Computed values

At the MACE-MPA-0+D3(BJ) (machine-learned potential) level, strontium hafnate (SrHfO3) (#167) shows a V/N of 14 Å^3/atom.
At the MS-PBEl level, AgNi2InSb (#156) shows a V/N of 17 Å^3/atom.
At the r2SCAN+D3(BJ)-ATM level, Hg2Al (#65) shows a V/N of 22 Å^3/atom.
At the DFT-r2SCAN level, lead indium tantalate (Pb2InTaO6) (#123) shows a V/N of 14 Å^3/atom.